Within DFT (r2SCAN), yttrium orthoaluminate (YAlO3) in P63/mmc, hexagonal (on the lattice of InAlO3) (remark: doubtful) is found to have an average electron effective mass of 0.44 m_e.
Within WC, CaO6PbZr2 in P4/mmm, tetragonal (remark: doubtful) is found to have an average electron effective mass of 0.70 m_e.
Within DFT-LDA, Br2CuNa in R-3m, rhombohedral is found to have an average electron effective mass of 0.23 m_e.
HfO6Pb2Ti in P4/mmm, tetragonal (at 9 GPa) was studied in optB86b-vdW (remark: doubtful), where its average electron effective mass equals 0.73 m_e.
S3SeZr2 in P3m1, trigonal was studied in DFT-LDA, where its average electron effective mass equals 0.62 m_e.
Na2TiWO6 in R3 was studied in LDA+U, where its average electron effective mass equals 0.89 m_e.
Within DFT (PBEsol), TiOF2 in P4/mmm (at 4.5 GPa) (remark: doubtful) is found to have an average electron effective mass of 1.22 m_e.
Within DFT (PBE), HfSn3S8 in R-3m (-1.5% uniaxial strain along [1-100]) is found to have an average electron effective mass of 0.41 m_e.
Within DFT (PBE), Cd6Hg2MgTe10Zn in Pm, monoclinic (-1% biaxial strain in the (001) plane) (remark: doubtful: the gap is so narrow that the bands may be inverted) is found to have an average electron effective mass of 0.04 m_e.
GaInO3 in I4/mcm, tetragonal (at 7.5 GPa) was studied in DFT (PBEsol), where its average electron effective mass equals 0.16 m_e.
O7Sb2Sn2 in Fd-3m, cubic was studied in RPBE, where its average electron effective mass equals 0.40 m_e.
Within DFT (r2SCAN), Al4PAs2Sb in Pmm2 is found to have an average electron effective mass of 0.29 m_e.
Li2GeO3 in Cmc21 (+0.5% biaxial strain in the (010) plane) was studied in DFT (r2SCAN), where its average electron effective mass equals 0.53 m_e.
Within PW91, AgBr2Cu in P3m1, trigonal is found to have an average electron effective mass of 0.14 m_e.
SnSi3O8 in P-4m2 was studied in DFT (r2SCAN), where its average electron effective mass equals 0.75 m_e.
Within DFT (PBE), Al2O6ScY in P-3m1, trigonal (+1% biaxial strain in the (10-10) plane) is found to have an average electron effective mass of 0.42 m_e.
Within DFT-LDA, AlGaIn2P4 in P-4m2, tetragonal (+1% biaxial strain in the (001) plane, other dimensions held) is found to have an average electron effective mass of 0.10 m_e.
A two-dimensional crystal of InSbSeTe2 was studied in DFT (r2SCAN), where its average electron effective mass equals 0.30 m_e.
Within DFT (r2SCAN), GaO6Sc3 in R3, rhombohedral (+3% biaxial strain in the (11-20) plane, other dimensions held) is found to have an average electron effective mass of 1.69 m_e.
AlGa3O6 in Cm, monoclinic (+0.75% uniaxial strain along [001]) was studied in DFT (PBEsol), where its average electron effective mass equals 0.25 m_e.
Ge2MgO6Zn in R3, rhombohedral (on the lattice of MgZnSn2O6) was studied in TASK, where its average electron effective mass equals 0.30 m_e.
AlN4ScY2 in R-3m, rhombohedral was studied in WC (remark: doubtful: the gap is so narrow that the bands may be inverted), where its average electron effective mass equals 0.25 m_e.
alpha-quartz SiO2 in P3221 (-0.5% biaxial strain in the (0001) plane) was studied in LAK, where its average electron effective mass equals 0.48 m_e. As measured, SiO2 (amorphous) has an electron mass of 0.5 m_e (film, tunnelling effective mass, thermally grown thin oxide, Fowler-Nordheim tunnelling).
Within DFT (PBE), Li2NbO6V in R-3, rhombohedral is found to have an average electron effective mass of 0.58 m_e.